Formula & System & Theory & Remark & Solute segregation energy to the lowest-energy site from a substitutional site in bulk Cu (negative if bound) [eV] \\
\hline
W in fcc Cu at the Σ = 11 symmetric tilt boundary, GB plane (332), rotation axis [1$\bar{1}$0] & areal solute density 1/1.20 nm⁻² & DFT-PBEsol & the same calculation in r2SCAN missed its lab check & -0.24 \\